chromium(III) nitride (I4/mmm, No. 139); DFT-PBE; cell length a: 2.931 Å; unit cell dimension c: 4.120 Å
ordered Ga0.5Al0.5Sb (R3m, No. 160); DFT (LDA) (remark: doubtful: the gap is so narrow that the bands may be crossed or inverted); computed E_g^dir: 0.084 eV
ordered Sn0.5Ge0.5O2(100) surface (Cmmm, No. 65), d_slab = 6.5 Å; PBE+D3(BJ); EA: 6.87 eV
ordered Cd0.8Zn0.2Se (Cm, No. 8); Stillinger-Weber (force field); volume: 26.6 Å³ per atom
GeO6SnZn2 (R3, No. 146), neutral Ge antisite on the Sn site, 40-atom simulation cell, with respect to the elemental phases; PET-OMat-S+D3(BJ) (machine-learned potential); formation enthalpy: -0.05 eV
Co3Pd(100) surface (Imm2, No. 44), d_slab = 3.9 Å; DFT-PBEsol; DOS near E_F (about ±0.2 eV): 1.181 states/eV per atom; electron spin polarization in an energy window around E_F: -69.30 %; largest on-site spin moment: 1.941 Bohr magnetons
Co2Fe2Ni(001) surface (C2/m, No. 12), d_slab = 5.5 Å; vdW-DF-C09; work function Φ: 3.95 eV
ordered Ga0.5Al1.5O3(11-20) surface (R-3, No. 148), d_slab = 9.7 Å; DFT-PBEsol; average nearest-neighbour interatomic distance: 1.821 Å; film thickness t from the outermost nuclear positions: 9.109 Å; minimum interatomic distance: 1.698 Å
ditantalum pentoxide (Cmmm, No. 65); DFT-PBE; E_f: -2.81 eV atom⁻¹; vs measured: Ta2O5 (β, orthorhombic): formation enthalpy -2047.3 kJ/mol
MoN3W2 (Cm, No. 8); DFT-PBE (remark: without LO-TO splitting); highest-frequency Γ mode without LO–TO splitting: 507 cm⁻¹
NbO8TaY2 (C2, No. 5), neutral Y vacancy (site 2 of 2), calculated in a cell of 24 atoms; hybrid DFT (HSE06) (remark: doubtful: the cell, or its vacuum, may be too small for this result); computed largest energy gap near the Fermi level: 2.473 eV; computed highest occupied to lowest unoccupied eigenvalue gap: 1.305 eV
ordered Na0.5Li0.5S(010) surface (C2/m, No. 12), d_slab = 9.2 Å; DFT (LDA); computed bandgap energy: 1.18 eV
AlAs5Ga2In2 (Cm, No. 8), neutral As interstitial, 30-atom simulation cell, with respect to the elemental phases; DFT-PBE (remark: doubtful); formation enthalpy: 2.76 eV
Ge3Si5 (Amm2), neutral Si vacancy (next to 4 Ge), 32-atom cell, Ge-rich; DFT (r2SCAN) (remark: doubtful); formation enthalpy: 2.93 eV
LaSbTe(100) surface (P4/nmm, No. 129), d_slab = 4.4 Å; DFT-PBE; computed bandgap energy: 0.17 eV
Ca3Cl2Cu2O4(101) surface (I4/mmm, No. 139), d_slab = 3.8 Å; DFT-PBE; DOS near E_F (about ±0.2 eV): 0.321 states/eV per atom
NiPd2PtSi4 (Pm, No. 6), neutral Pd vacancy (next to 2 Pd, 2 Pt and 6 Si), 32-atom simulation cell, with respect to the elemental phases; DFT (r2SCAN); formation enthalpy: 2.15 eV
metallic silver(001) surface (Fm-3m, No. 225), d_slab = 10.1 Å; DFT-PBEsol; surface energy per unit area: 1.10 J/m²; vs measured: Ag (Fm-3m): mean surface energy 1.14 J/m² (crystal-vapor)
HfZr3O8 (Immm), (010) surface, 10.4 Å film; B3LYP; computed E_g^dir: 4.468 eV
GeO6Si2 (C2, No. 5), substitutional Ga on the Si site, sublattice concentration 1/8; PW91 (remark: doubtful: it includes the strain energy of another functional's geometry); substitution energy E_sub: 5.60 eV
beta-trisilicon tetranitride (P6_3/m, No. 176), substitutional C on the N site (site 2 of 2), doped with 12.5% carbon; WC; net magnetic moment of the simulation cell (spin only): 0.999 Bohr magnetons; largest on-site spin moment: 0.685 Bohr magnetons
ordered Sn0.5Si0.5C (R3m, No. 160); PET-OMAD-S (machine-learned potential); compression modulus: 163 GPa
iron(III) oxychloride (Pmmn, No. 59), sheet, 2-layer; DFT (LDA); DOS near E_F (about ±0.2 eV): 1.060 states/eV per atom; electron spin polarization in an energy window around E_F: -46.59 %; largest on-site spin moment: 3.078 Bohr magnetons
aluminum(III) oxide(100) surface (Pbcn, No. 60), d_slab = 10.6 Å; DFT (LDA) (remark: doubtful: it includes the strain energy of another functional's geometry); surface energy per unit area: 1.65 J/m²; vs measured: Al2O3 (phase not stated): mean surface energy 0.905 J/m² (polycrystal)
In2AlGaS3Se (Pm); DFT-PBE; conduction-band effective mass: 0.38 m_0
Al4B2As3Sb3 (P3m1), neutral As-on-Sb antisite (next to 3 Al and 1 B), 36-atom cell; DFT-PBEsol; average outward displacement of the defect's nearest neighbors: -0.161 Å; max. displacement of host atoms: 0.163 Å
tetragonal zirconium(II) hydride, neutral H interstitial, calculated in a cell of 24 atoms; DFT (r2SCAN); DOS near E_F (about ±0.4 eV): 0.238 states/eV per atom
wurtzite ZnTe (P63mc); TPSS (remark: doubtful: it includes the strain energy of another functional's geometry); E_f: -0.40 eV atom⁻¹; vs measured: ZnTe (F-43m): formation enthalpy -119.3 kJ/mol (298 K)
Mo3CrN4 (P-6m2), C substituting for N (next to 6 Mo), 1 in 16; DFT-PBE (remark: doubtful); DOS near E_F (about ±0.4 eV): 0.537 states/eV per atom
AlAsGa2Sb2(100) surface (Imm2, No. 44), d_slab = 8.6 Å; HSE06@PBE; EA: 3.89 eV
CdMg2O5Zn2 (Cm, No. 8), neutral H interstitial defect, 30-atom simulation cell, with respect to the elemental phases; PET-MAD-S 1.6 (machine-learned potential); formation enthalpy: 0.17 eV
Ca3GeO (Imma, No. 74); DFT-PBEsol; E_f: -1.63 eV atom⁻¹